Computed values

## D022 NbAl3 (I4/mmm), Mg substituting for Al (site 1 of 2), 1 in 27
HISS results
density of states within about 0.4 eV of the Fermi energy: 0.169 states/eV per atom